Calculated properties

formula, symmetry, functional, result
PtCoMo₆, Pm-3, MACE-MPA-0 (machine-learned potential), lowest optical phonon at the zone centre (negative if imaginary) 61.05 cm⁻¹
TiMoN, C2, PBE, formation energy -0.84 eV/atom
ZnMgO₂, C2/m, r2SCAN, hole mass (harmonic mean over directions) 1.093 m_e
CdNiGe₈, C222, PBEsol, density of states within about 0.2 eV of the Fermi level 0.392 states/eV per atom